First-principles data

| formula | symmetry | case | method | remark | result |
|---|---|---|---|---|---|
| gas-phase addition of N2H4 to WOF4 to form W(NH2NH)(OH)F4 | - | - | transition-state theory with Eckart tunneling on CCSD(T)//ωB97X-D3(BJ) | not checked against measurements; may be far slower at low pressure; its basis overbinds saddles with such heavy atoms, so the barrier is probably too low | log10(k_∞/cm³ molecule⁻¹ s⁻¹) at 100 °C -21.3; log10(k_∞/cm³ molecule⁻¹ s⁻¹) at 200 °C -20.1; log10(k_∞/cm³ molecule⁻¹ s⁻¹) at 300 °C -19.2; log10(k_∞/cm³ molecule⁻¹ s⁻¹) at 400 °C -18.6 |
| tetragonal Zn2SnO4 | P4122 | potassium at an interstitial site, Δμ_i = 0 for all elements, relative to the elemental phases | HSE | a lower state may be missing; not checked against measurements | energy of defect formation with the Fermi level at the gap centre 1.32 eV; thermodynamically stable charge state at E_F = E_VBM + E_g/2 1 e; formation energy in the +1 charge state with the Fermi level at the valence band maximum -0.34 eV |
| gaseous Si(OMe)3 | - | name: trimethoxosilicon | PBE0-D3(BJ)//ωB97X-D3(BJ) | not checked against measurements | first vertical ionization energy 7.66 eV; adiabatic ionization energy 6.17 eV; EA_vert 0.41 eV; EA (adiabatic) 1.30 eV; VDE (anion) 2.16 eV |
| AlBr/Al3Ti(110) (Al-terminated) | - | - | optB88-vdW//rev-vdW-DF2 | the same calculation in rev-vdW-DF2 missed its lab check on binding energies | Gibbs adsorption energy within the harmonic approximation at 200 °C and 10 Pa -0.83 eV; Gibbs adsorption energy within the harmonic approximation at 300 °C and 10 Pa -0.59 eV; Gibbs adsorption energy within the harmonic approximation at 400 °C and 10 Pa -0.35 eV |